Computed values

Within r2SCAN+rVV10, orthorhombic ordered Rb0.5K0.5Te in Pbam is found to have a modulus of rigidity (G) of 11 GPa and an E-modulus of 26 GPa.
Within r²SCAN, rhombohedral Ra6TmAc(BO3)6 in R-3 is found to have a crystal density of 6.97 g/cm^3 and an energy above the convex hull of competing phases of 31 meV atom⁻¹.
Within r²SCAN, orthorhombic Cu3GaTe4 in Pmn21 is found to have a mean atomic volume of 26.0 Å^3/atom.
Within HSE06, orthorhombic Cs5GeBi2As in Pnma is found to have a mean atomic volume of 46.0 Å^3/atom.